Calculated properties

Q: What does DFT (r2SCAN) give for an O atom (bonded to 4 In; 2.82 Å from the defect) at an O vacancy (charge 0; the missing O was bonded to 2 In and 1 Ga; nearest metals In at 1.6 Å, Ga at 1.6 Å, In at 2.3 Å, In at 3.2 Å and Ga at 3.5 Å) in amorphous InGaO_x (In/Ga = 3/1) (remark: not checked against measurements; a learned potential made the glass; with the core hole its sign may differ)?
A: The ΔE$_B$(O 1s, initial state) with respect to the pristine-film O average is 0.62 eV and the initial-state O 1s core-level shift (CLS) from the same atom's binding energy in the pristine structure is -0.02 eV.

Task: estimate the DFT (r2SCAN) result for an O atom (bonded to 1 In, 1 Ga and 1 Zn; 2.75 Å from the defect) at interstitial H (charge -1; as a hydroxyl; nearest metals Zn at 2.5 Å, Zn at 2.6 Å, Ga at 2.7 Å, In at 2.7 Å and In at 2.8 Å) in amorphous In-Ga-Zn-O (In:Ga:Zn = 5:1:6) (remark: not checked against measurements; a learned potential made the glass; it may ionize in a larger cell; metals trap two of the electrons, and in HSE06 such forms are almost never as stable as charge +1; includes a lasting rearrangement of the glass; without the cell's charged background, about 0.2 eV higher per unit of positive charge; with the core hole its sign may differ).
Answer: ΔE$_B$(O 1s, initial state) with respect to the pristine-film O average 0.44 eV and initial-state O 1s core-level shift (CLS) from the same atom's binding energy in the pristine structure 0.00 eV

Task: estimate the DFT (r2SCAN) result for an O atom (bonded to 2 In and 2 Zn; 2.84 Å from the defect) at an O vacancy holding one H (charge +1; as H on metal; the missing O was bonded to 2 In and 2 Zn; nearest metals Zn at 1.7 Å, Zn at 1.8 Å, In at 2.5 Å, In at 2.7 Å and Zn at 3.6 Å) in amorphous In-Ga-Zn-O (In:Ga:Zn = 3:1:1) (remark: not checked against measurements; a learned potential made the glass; without the cell's charged background, about 0.2 eV higher per unit of positive charge; with the core hole its sign may differ).
Answer: ΔE$_B$(O 1s, initial state) with respect to the pristine-film O average 0.57 eV and initial-state O 1s core-level shift (CLS) from the same atom's binding energy in the pristine structure 0.12 eV

Task: estimate the DFT (r2SCAN) result for an O atom (of a hydroxyl; neighbours Ga at 1.84 Å (which has 4 O), Zn at 2.05 Å (4 O); H at 0.981 Å; 0.98 Å from the defect) at interstitial H (charge +1; as a hydroxyl; nearest metals Ga at 2.4 Å, Zn at 2.5 Å, Ga at 3.1 Å, Ga at 3.2 Å and Ga at 3.3 Å) in amorphous In-Ga-Zn-O (In:Ga:Zn = 1:4:1) (remark: not checked against measurements; a learned potential made the glass; includes a lasting rearrangement of the glass; without the cell's charged background, about 0.2 eV higher per unit of positive charge; with the core hole its sign may differ).
Answer: ΔE$_B$(O 1s, initial state) with respect to the pristine-film O average 0.79 eV and initial-state O 1s core-level shift (CLS) from the same atom's binding energy in the pristine structure 1.39 eV